Calculated properties

Ta2RuCu (P4mm)
functional: PET-OMat-S (machine-learned potential)
formation energy: -0.1 eV/atom

AlBNP (P3m1, no. 156)
functional: DFT-LDA
formation energy: -0.9 eV/atom

Fe7MnN2 (P4/mmm, no. 123)
functional: GGA-PBE
formation energy: 0.0 eV/atom

Fe3Ge8Re (C222, no. 21)
functional: r²SCAN
remark: doubtful: it includes the strain energy of another functional's geometry
formation energy: 0.1 eV/atom

NaNiO8Sn3 (Cm, no. 8)
functional: PBE+U
formation energy: -1.8 eV/atom

C2SiTa (R3m, no. 160)
functional: GGA-PBE
remark: doubtful: it includes the strain energy of another functional's geometry
formation energy: 0.1 eV/atom

HfNbO9Pb3Zr (P3m1, no. 156)
functional: GGA-PBEsol
formation energy: -2.4 eV/atom

Pr2Ni3Ge2Si3 (Ibam)
functional: GGA-PBE
formation energy: -0.7 eV/atom